First-principles data

Ag3AlTe3 in P21/c by r2SCAN+rVV10 → atomic volume 28.7 Å³ per atom
Mn3Si in Pmmn by r²SCAN → modulus of elasticity in shear 74.8 GPa, modulus of elasticity in tension 184 GPa, Poisson's ratio 0.23, mass per unit volume 6.43 g/cm^3, bulk modulus B 112 GPa, A^U 0.69 [measured: Mn3Si (cubic, Fm-3m): density 6.6 g/cm³]
Rh2Pt9Zn in P4/mmm by r²SCAN → bare plasma frequency ωpl 4.40 eV, vF,rms 2.89 ×10⁵ m/s, resistivity–mean free path product (ρλ) 8.54 ×10⁻¹⁶ Ω m², min. plasma freq. 2.93 eV, maximum plasma frequency 4.97 eV, figure of merit ρλ along the optimal transport axis 6.79 ×10⁻¹⁶ Ω m²
Li6Hf2O7 in C2/c by r²SCAN → r2SCAN band gap without spin-orbit coupling 4.83 eV
Ag2ZrTeO6 in R-3 by r²SCAN → conduction-band effective mass parallel to the ab plane 0.36 m_e, electron effective mass along the c axis 0.38 m_e
Zn3Fe3(AsO4)4 in P21/c by r2SCAN+U → enthalpy of formation -1.55 eV atom⁻¹
HfMoAg in P4/nmm by r²SCAN → average interband contribution to Im(ε) in the 800–2500 nm range 22
Mg2Ag5Ga4 in Immm by r²SCAN → enthalpy of formation -0.01 eV atom⁻¹